Computed values

Within r2SCAN, against HSE06's band edges, Cr on Ga's site in zinc-blende GaAs (F-43m) is found to have a defect's donor level, below the conduction-band bottom of 1.16 eV, a defect's acceptor level, above the valence-band top of 0.83 eV and a defect's deepest level, from the nearer band edge of 0.52 eV.
rhombohedral MgB(0001) (R-3m, #166) was studied in r2SCAN+rVV10, where its work function equals 4.28 eV.
Within r2SCAN+U, monoclinic Ba₁₅Cu₈SnO₂₄ (C2, #5) is found to have a volume of 17.0 Å³/atom.
Y8TcSi7O28 (P1) was studied in PBE0, where its formation energy equals -3.24 eV/atom.